DFT results

Sr3Fe3Si2NbO14 (No. 150), up-up-down spin configuration
functional: LDA
energy relative to the parallel start: -78.86 meV per Fe atom

ordered Cd0.25Hg0.75S (No. 215)
functional: Stillinger-Weber (force field)
volume: 25.1 Å³/atom

Hf2Se3 (R-3)
functional: PET-MAD-S 1.6 (machine-learned potential)
lowest optical phonon at the zone centre (negative if imaginary): 70.07 cm⁻¹

ordered RbTe0.75Se0.25 (No. 6), biaxial ε∥ = +3%, (001) plane
functional: HSE
calculated band gap: 1.77 eV

Ag6ZnGa (P-6m2), at 3 GPa
functional: GGA-PBEsol
reflectance at 589 nm: 81.93 %
refractive index at 589 nm: 0.923
extinction coefficient at 589 nm: 4.090
refractive index at 193 nm: 1.031
extinction coefficient at 193 nm: 1.525

ordered Cd0.25Zn0.75O (No. 166)
functional: GGA-PBEsol
volume: 10.5 Å³/atom

Cs2AgBiBr6 (Fm-3m), at 3 GPa
functional: PET-MAD-S 1.6 (machine-learned potential)
volume: 33.0 Å³/atom

HgZnSeTe (C2), P1 order with 50% unlike pairs
functional: GGA-PBEsol
formation energy: -0.34 eV/atom

C28H24N2O4S4 (No. 2)
functional: r2SCAN+D3(BJ)
lowest optical phonon at the zone centre (negative if imaginary): 44.87 cm⁻¹

GaAlAu2SSe3 (No. 1), constrained to the Ag2AlGaSSe3 lattice
functional: PET-MAD-S 1.6 (machine-learned potential)
shear modulus (Hill average): 12.74 GPa
Young's modulus (Hill average): 34.00 GPa
Poisson's ratio (Hill average): 0.335
longitudinal speed of sound in a polycrystal: 2.780 km/s
transverse speed of sound in a polycrystal: 1.385 km/s
elastic Debye temperature: 161.0 K

niobium monoselenide (No. 194)
functional: GGA-PBEsol
density of states within about 0.2 eV of the Fermi level: 0.746 states/eV per atom
mean Fermi velocity: 4.943 10⁵ m/s
shear modulus (Hill average): 84.89 GPa
Young's modulus (Hill average): 217.6 GPa
elastic constant C11: 219.5 GPa
elastic constant C12: 114.7 GPa

ZrNbFe3Co (R3m)
functional: GGA-PBEsol
calculated band gap: 0.00 eV

neptunium trihydride (No. 164)
functional: r²SCAN
density of states within about 0.4 eV of the Fermi level: 0.446 states/eV per atom

AlAgSiO4 (No. 82)
functional: GGA-PBEsol
formation energy: -2.34 eV/atom

Ir2Nb3Ti3 (No. 25)
functional: LDA
density of states within about 0.2 eV of the Fermi level: 0.857 states/eV per atom

PtRhMnMg (No. 216)
functional: GGA-PBEsol
lowest optical phonon at the zone centre (negative if imaginary): 148.4 cm⁻¹

Mg3Sn4GeO8 (Pm)
functional: HSE
calculated smallest direct gap: 1.489 eV

Ni3Ti5 (No. 123), biaxial ε∥ = +2.4%, (001) plane
functional: MEAM (force field)
volume: 14.4 Å³/atom

VZrTiS6 (No. 156)
functional: HSE
largest spin moment on one atom: 1.269 μB

Sr10N4SeS3 (No. 1)
functional: GW (G0W0 from r2SCAN)
calculated band gap: 1.37 eV

C10H8BrP3O2 (No. 11)
functional: HSE06+D3(BJ)
calculated band gap: 3.11 eV

Sc2Te (No. 164)
functional: HSE
density of states within about 0.2 eV of the Fermi level: 0.712 states/eV per atom

PbSnCu8Pt6 (No. 2), biaxial ε∥ = -1.5%, (001) plane
functional: r²SCAN
density of states within about 0.4 eV of the Fermi level: 0.316 states/eV per atom
energy relative to the unstrained cell: 4.570 meV/atom
mean in-plane stress, positive in tension: -3.467 GPa

Sn2Fe2Ag4Se7S (No. 6)
functional: HSE
net magnetic moment: 0.00 μB/atom

HfMo2CrN4 (P3m1)
functional: GGA-PBEsol
density of states within about 0.4 eV of the Fermi level: 0.480 states/eV per atom
spin polarisation near the Fermi level: 15.78 %
largest spin moment on one atom: 1.330 μB

Pd3PuC (No. 221)
functional: LDA
remark: without LO-TO splitting
highest zone-center phonon frequency: 423 cm-1

ordered Si0.5Sn0.5 (No. 186), biaxial ε∥ = +3%, (0001) plane
functional: GFN1-xTB (tight binding)
remark: without LO-TO splitting
highest zone-center phonon frequency: 340 cm-1

Pb2Zr3HfAs2 (No. 164), P-3m1-ordered, unlike-pair fraction 0%
functional: r²SCAN
formation energy: -0.76 eV/atom

iron metagermanate (No. 63)
functional: CHGNet 0.3.0 (machine-learned potential)
lowest optical phonon at the zone centre (negative if imaginary): -88.86 cm⁻¹

LuBaTe2Br (No. 123)
functional: TASK
mean electron effective mass: 0.29 m_e

ZnCdMgSe3 (No. 186)
functional: GGA-PBEsol
volume: 25.5 Å³/atom

BiZnAg (No. 12), biaxial ε∥ = +1.2%, (010) plane
functional: GGA-PBEsol
volume: 22.0 Å³/atom